Calculated properties

| Crystal | Symmetry | Case | Theory | Remark | on-site force constant along the stiffest axis (all other atoms fixed) [eV/Å²] | Second-largest eigenvalue of the single-atom Hessian (all other atoms frozen) [eV/Å²] | Smallest eigenvalue of the on-site force-constant matrix with all other atoms held fixed [eV/Å²] |
|---|---|---|---|---|---|---|---|
| 3C-SiC | F-43m | C_Si–P_Si pair, 3C polytype, charge +1, Cs symmetry, atom: the defect's P, with 4 C as neighbours | r2SCAN | - | 30.9 | 29.8 | 26.3 |
| wurtzite GaN | P63mc | F on N's site, charge 0, C1 symmetry, atom: the defect's F, with 3 Ga as neighbours | r2SCAN | - | 12.8 | 7.35 | 2.55 |
| m-ZrO2 | - | C_O–Si_Zr pair, charge -2, at a 4-fold site of O, C1 symmetry, atom: the defect's Si, with 3 O and 1 C as neighbours | r2SCAN | the structure may be metastable in r2SCAN | 35.5 | 34.5 | 26.1 |
| 2H-MoS2 | P63/mmc | C on S's site next to W on Mo's site, 2H polytype, at the measured lattice, charge -1, Cs symmetry, atom: the defect's C, with 1 W and 2 Mo as neighbours | r2SCAN | - | 16.4 | 14.4 | 14.1 |